Crystal	System	Method	Remark	Result
gaseous MoF5(NHtBu)	name: (tert-butylamido)pentafluoromolybdenum	r2SCAN-D4//ωB97X-D3(BJ)	not checked against measurements; the ion is at best metastable	IP_ad 9.22 eV
gaseous BClI	name: chloroiodoboron	r2SCAN-D4//ωB97X-D3(BJ)	-	IP_ad 7.15 eV
gaseous HOBB(OH)2	-	ωB97M-V//ωB97X-D3(BJ)	not checked against measurements; a structure keeps a stray imaginary mode	IP_ad 6.02 eV
gaseous SnH2(NHtBu)	name: (tert-butylamido)dihydridotin	ωB97M-V//ωB97X-D3(BJ)	not checked against measurements	IP_ad 6.55 eV
gaseous NiCl2(AsH3)	name: (arsine)dichloronickel	CCSD(T)//ωB97X-D3(BJ)	not checked against measurements; spin-contaminated	IP_ad 9.07 eV
gaseous InMe(GeH3)	name: (germyl)(methyl)indium	ωB97M-V//ωB97X-D3(BJ)	not checked against measurements	IP_ad 5.92 eV
gaseous Mo(CO)3(CNMe)	name: tricarbonyl(methyl isocyanide)molybdenum	B2GP-PLYP-D3(BJ)//ωB97X-D3(BJ)	not checked against measurements	IP_ad 7.41 eV; vertical electron affinity EA_v 0.91 eV; EA (adiabatic) 1.21 eV; anion vertical detachment energy 1.79 eV
gaseous CH3OO	name: methylperoxyl radical	B2GP-PLYP-D3(BJ)//ωB97X-D3(BJ)	the ion is at best metastable	IP_ad 10.07 eV
gaseous SiCl(NCMe)	name: (acetonitrile)chlorosilicon	ωB97M-V//ωB97X-D3(BJ)	not checked against measurements	IP_ad 5.94 eV
gaseous Mo(CO)(PH3)	name: carbonyl(phosphine)molybdenum	CCSD(T)//ωB97X-D3(BJ)	not checked against measurements; a large triples correction; a ground state's spin is unsure; the neutral has a lower form	IP_ad 5.78 eV
gaseous Ti(CH2SiMe3)Cl3	name: trichloro(trimethylsilylmethyl)titanium	PBE0-D3(BJ)//ωB97X-D3(BJ)	not checked against measurements; the ion is at best metastable	IP_ad 8.96 eV
gaseous COBr2	name: carbonyl bromide	B2GP-PLYP-D3(BJ)//ωB97X-D3(BJ)	not checked against measurements	adiabatic IP (cation fragments into a weakly bound complex) 10.39 eV; vertical electron affinity EA_v 0.13 eV; EA (adiabatic) 1.88 eV; anion vertical detachment energy 3.89 eV
gaseous Zn(SiCl3)	name: (trichlorosilyl)zinc	ωB97M-V//ωB97X-D3(BJ)	not checked against measurements	IP_ad 7.23 eV
gaseous Si2H5	name: disilanyl radical	B2GP-PLYP-D3(BJ)//ωB97X-D3(BJ)	-	IP_ad 7.55 eV
gaseous MoO2Cl2(NHMe2)	name: dichloro(dimethylamine)dioxomolybdenum	B2GP-PLYP-D3(BJ)//ωB97X-D3(BJ)	not checked against measurements	adiabatic IP (cation fragments into a weakly bound complex) 8.66 eV; vertical electron affinity EA_v 1.25 eV; EA (adiabatic) 1.91 eV; anion vertical detachment energy 2.11 eV
gaseous As(tBu)Cl2	name: (tert-butyl)dichloroarsine	ωB97M-V//ωB97X-D3(BJ)	not checked against measurements	IP_ad 8.80 eV; EA (adiabatic) 1.25 eV; anion vertical detachment energy 3.02 eV